rev-vdW-DF2 predicts that the reaction Ti(C2H5)I3* → Ti(C2H4)I3* + H* on Al-terminated Al3Ti(110) (remark: this method missed its lab check; further bonds break past the saddle) has an energy barrier for the surface reaction from the adsorbed initial state of 0.90 eV.
r2SCAN gives MgCu2-type SrAl2 (Fd-3m) (r2SCAN structure) a product of bulk resistivity and electron mean free path, ρ₀λ, for constant mean free path of 13.3 ×10⁻¹⁶ Ω m².
a mean-field microkinetic model on rev-vdW-DF2 (worse than guessing on published processes) gives the Ru(acac)2(CO)2/NH3/H2 thermal ALD process for Ru on Ru(0001) (doses: 10 Pa for 2 s then 100 Pa for 10 s then 100 Pa for 10 s, with 5 s purges, acac: acetylacetonate) (remark: this model missed its lab check; the model has no sink for the precursor's carbon, so any that stays limits growth; self-limited growth, with solid C favoured) a net number of Ru atoms deposited per unit area per cycle at 200 °C of 0.38 atoms/nm² and a net number of Ru atoms deposited per unit area per cycle at 300 °C of 0.71 atoms/nm².
r2SCAN predicts that hydrogen interstitial defect in amorphous In-Ga-Zn oxide of metal composition In:Ga:Zn = 3:1:1 (charge +1 (hydroxyl), O–In bond lengths 2.11 and 2.16 Å, H to next O 1.86 Å) (remark: a learned potential made the glass; this method's wavenumbers just missed their lab check) has an ω(O-H), harmonic stretch of 3292 1/cm, a r(O–H) of 0.987 angstrom and a H Bader charge of 0.62 e.
rev-vdW-DF2 gives cleavage of iodine from surface-bound SiBrI, with SiBr and I both staying adsorbed, on TaSi2(10-12) terminated by silicon (remark: not checked against measurements; the surface itself rearranges) a reaction energy with each species adsorbed separately of -0.97 eV.
r2SCAN + defect scattering theory predicts that a cobalt interstitial (Co_i) in Ni2Al3 (P-3m1, No. 164) (remark: not checked against measurements; it's magnetic in only some functionals) has an average residual resistivity per at.% over crystal directions, dilute limit of 6.22 μΩ cm per at.%, a specific residual resistivity along the a axis (dilute limit) of 5.60 μΩ cm per at.% and a dilute-limit defect resistivity per at.% for current along c of 7.45 μΩ cm per at.%.
r2SCAN-D4//PBE0-D3(BJ) predicts that the gas-phase reaction InCl2(OSiMe3) → InCl2 + OSiMe3 (remark: not checked against measurements) has a bond dissociation enthalpy, ΔH_298 of 335.5 kJ/mol.
r2SCAN predicts that interstitial Tc in diamond cubic Si (Fd-3m) (net spin 0 μB at charge +1 and 1 μB at charge 0) (remark: from an extrapolated curve; such barriers missed their lab check, and real ones can be far lower) has a classical electron trapping barrier from configuration-coordinate potential energy curves, defect charge +1 before capture of 2.49 eV.
transition-state theory on r2SCAN+rVV10 predicts that MoCl5 adsorbed on a full inhibitor layer of 1-hexyne (bound by BuCCH → C6H9* + ½ H2; 5.4 per nm²) on pristine W(110) (in-plane cell area 1.48 nm²) (remark: not checked against measurements; the adsorbed precursor is ionized, so this holds only at about one per cell; with estimated vibrations) has an Arrhenius activation energy E_a,des for desorption of the intact molecule, T = 400 °C of 1.07 eV, a log10(A_des / s⁻¹) for molecular desorption at 400 °C of 16.8, a 250 °C rate constant for desorption as the intact molecule, as log10(k/s⁻¹) of 6.5, a 400 °C rate constant for desorption as the intact molecule, as log10(k/s⁻¹) of 8.8 and a 550 °C rate constant for desorption as the intact molecule, as log10(k/s⁻¹) of 10.3.
RPBE//r2SCAN+rVV10 predicts that the etch step (*O)2SiF2 + HF(g) + H2O(g) → (*O)SiF3 + *OH + H2O(g) (HF breaking the Si-O back bond, with H2O as the proton's relay; once the site has reacted with 1 HF) on amorphous SiO2 surface bearing 4.1 OH per square nanometre (bonded neighbors of one Si in the initial state: F (1.57 Å), F (1.57 Å), O (1.61 Å), O (1.61 Å), lateral cell area 1.45 nm²) (remark: r2SCAN+rVV10 missed its lab check on barriers; one patch of a glass that a learned potential made; one site of one small amorphous model; the surface is metastable, as it has a lower form) has a reaction barrier with respect to the adsorbed reactant of 1.09 eV, a ΔE_TS (relative to the separated reactants) of 0.37 eV and an energy barrier of the back reaction from the adsorbed products of 1.27 eV.
r2SCAN-D4//ωB97X-D3(BJ) gives gas-phase dissociative attachment (e + CH2FCH2 → CH2⁻ + CH2F) (parent molecule: 2-fluoroethyl radical) (remark: not checked against measurements) a 0 K thermochemical threshold energy of 3.54 eV.
RPBE + dilute-defect thermodynamics gives interstitial Sc in Al3Sc (Pm-3m) (in an open site, not as a dumbbell, lowest such form found) (remark: not checked against measurements) an apparent activation energy of defect formation at 300 °C in the perfectly stoichiometric compound of 3.98 eV, an effective formation energy at 300 °C with 0.2 at.% excess Al of 5.08 eV and an effective formation energy at 300 °C with 0.2 at.% excess Sc of 2.84 eV.